Relaxed structures from a DFT study of the aqueous cleavage of the Zr-N bond of ZrF3-NH2 (a cluster model of the oxidised surface of a nitride of Zr) by OH⁻; 3 further explicit waters, hydrolysis

They can include metastable forms and fragments. Learned potentials proposed many of the starting structures.

The reactants' complex (3 F, 9 H, 1 N, 4 O and 1 Zr atoms, charge -1, singlet), relaxed in B3LYP-D4 in a continuum of water:
18
pbc="F F F"
F 0.878 1.034 -1.073
Zr 0.591 0.353 0.808
F 0.006 0.135 2.733
F 2.279 1.287 1.456
N -0.302 2.574 1.134
O -1.295 -0.26 0.218
O 0.851 -2.723 -1.795
O 1.538 -1.442 0.569
O -1.629 -1.421 -2.168
H -1.312 2.619 0.972
H -0.145 2.918 2.086
H -2.019 -0.462 0.827
H -0.009 -2.296 -2.005
H 1.126 -2.29 -0.952
H 0.123 3.26 0.503
H 2.457 -1.62 0.814
H -1.589 -0.719 -2.835
H -1.549 -0.949 -1.291

The products' complex (3 F, 9 H, 1 N, 4 O and 1 Zr atoms, charge -1, singlet), relaxed in B3LYP-D4 in a continuum of water:
18
pbc="F F F"
F 1.553 0.281 -2.894
Zr 1.468 0.713 -0.887
F 3.488 0.355 -0.778
F 1.973 2.677 -1.182
N -2.099 0.316 0.795
O 1.185 0.979 1.128
O 1.078 -1.342 -0.557
O -0.641 -2.042 1.307
O -0.571 1.203 -1.217
H -1.637 -0.574 1.097
H -3.073 0.135 0.538
H 0.827 0.343 1.761
H 1.14 -1.972 -1.288
H -1.553 0.707 -0.043
H 0.054 -1.826 0.61
H -0.159 -2.083 2.146
H -0.951 1.14 -2.104
H -2.08 0.989 1.568
